Computed values

- Ba2BiInSe5 (space group Cmc21), (021) surface: r²SCAN+rVV10 (remark: perhaps lowered by a distortion) surface energy 0.62 J/m2
- antiperovskite La3InN, (111) facet: r²SCAN+rVV10 surface energy 1.23 J/m2
- cubic Zr4Rh2N (space group Fd-3m), (211) facet: DFT-r2SCAN surface energy 2.06 J/m2
- Cu3PSe4 (space group Pmn21), (120) surface: DFT-r2SCAN surface energy 0.22 J/m2
- tetragonal TiIn (space group P4/mmm), (110) facet: DFT-r2SCAN surface energy 1.26 J/m2
- triclinic Sr8Cr7MoO32 (space group P1), (-111) facet, non-spin-polarized: DFT-r2SCAN surface energy 0.37 J/m2
- FeSb2Se4 (space group R-3m), (10-14) surface: r²SCAN+rVV10 surface energy 0.31 J/m2
- monoclinic Cs2Mo3O10 (space group C2/c), (100) facet: DFT-r2SCAN surface energy 0.19 J/m2
- orthorhombic Hg3InI4 (space group Cmcm), (201) facet: r²SCAN+rVV10 surface energy 0.19 J/m2
- sperrylite (platinum diarsenide), (201) facet: DFT-r2SCAN (remark: may be polar) surface energy 1.53 J/m2
- cubic Zr6AuIn (space group Pm-3), (111) facet: DFT-r2SCAN surface energy 1.81 J/m2
- tetragonal AgHg2BS4 (space group I-42m), (001) facet: DFT-r2SCAN surface energy 0.23 J/m2
- trigonal Mn4FeGe3 (space group P-31m), (0001) facet: DFT-r2SCAN surface energy 1.27 J/m2
- orthorhombic Lu3Si4 (space group Immm), (114) facet: DFT-r2SCAN surface energy 1.19 J/m2
- orthorhombic NiRhAs (space group Pnma), (101) facet, non-spin-polarized: DFT-r2SCAN surface energy 1.34 J/m2
- trigonal La3Al4Si6 (space group P-3m1), (10-13) facet: DFT-r2SCAN surface energy 0.79 J/m2
- ZnGaSbTe (space group R3m), (10-14) surface: r²SCAN+rVV10 surface energy 0.73 J/m2
- orthorhombic Y2Cu3Si (space group Pmm2), (111) facet: DFT-r2SCAN surface energy 1.20 J/m2
- Hf2Ga (space group I4/mcm), (103) surface: DFT-r2SCAN surface energy 2.17 J/m2
- orthorhombic La3Ni3Zn (space group Cmcm), (021) facet, non-spin-polarized: DFT-r2SCAN surface energy 0.86 J/m2
- U2Ni21B6 (space group Fm-3m), (100) surface, no spin: RPBE surface energy 2.00 J/m2
- Ti2MoGe2 (space group P4/mbm), (221) surface: DFT-r2SCAN surface energy 1.89 J/m2
- tetragonal Zr2Ge (space group I4/mcm), (321) facet: DFT-r2SCAN surface energy 2.10 J/m2
- WC-type vanadium(III) nitride (space group P-6m2), (21-31) facet: DFT-r2SCAN surface energy 3.51 J/m2
- orthorhombic La2CuGe6 (space group Amm2), (102) facet: DFT-r2SCAN surface energy 0.88 J/m2
- Ti3C2 (space group P-3m1), (0001) surface: DFT-r2SCAN surface energy 1.85 J/m2
- Zr4N (space group Cmce), (041) surface: DFT-PBEsol surface energy 1.92 J/m2
- trigonal Hf3C2N (space group P-3m1), (10-12) facet: DFT-r2SCAN surface energy 1.80 J/m2
- Y3Ni19B10 (space group C2/m), (100) surface, no spin: DFT-r2SCAN surface energy 2.28 J/m2
- tetragonal Nd5Ni2Bi (space group I4/mcm), (102) facet: DFT-r2SCAN surface energy 0.88 J/m2
- monoclinic Cu2HgSnSe2S2 (space group C2), (111) facet: DFT-r2SCAN surface energy 0.40 J/m2
- hexagonal Ti2Ge (space group P-62m), (20-21) facet: DFT-r2SCAN surface energy 2.08 J/m2